The reaction HCOOH → CHO2* + H* (by C-H scission) on bare (0001) face of ruthenium (1.01 nm² surface unit cell) was studied in r2SCAN+rVV10 (remark: the saddle may be that of another motion), where its Bader charge of the reacting Ru atom at the transition state equals -0.03 e, its Bader charge of the reacting C atom at the transition state equals 1.05 e and its Bader charge of the reacting H atom at the transition state equals 0.09 e.